According to HSE06, the V$_{\mathrm{N}}$-O$_{\mathrm{N}}$ associate in aluminum nitride (AlN) (charge +1, spin 1/2, about Cs symmetry, nucleus: Al with 3 N at 1.88 to 1.92 Å, 2.92 Å from the atom with the most spin) (remark: the isotropic part lacks core polarization) has a principal ²⁷Al hyperfine value (smallest in size) of 22.2 MHz, a principal ²⁷Al hyperfine value (middle in size) of 25.2 MHz and a principal ²⁷Al hyperfine value (largest in size) of 49.0 MHz.
At the HSE06 level, interstitial Fe in α-Al2O3 (R-3c) (charge -1, spin 1/2, about C1 symmetry, nucleus: Al with 4 O at 1.78 to 2.20 Å and 1 Fe at 2.14 Å, 2.14 Å from the atom with the most spin) (remark: this charge is never the stable one; the isotropic part lacks core polarization) shows a principal ²⁷Al hyperfine value (smallest in size) of -293 MHz, a principal ²⁷Al hyperfine value (middle in size) of -295 MHz and a principal ²⁷Al hyperfine value (largest in size) of -314 MHz.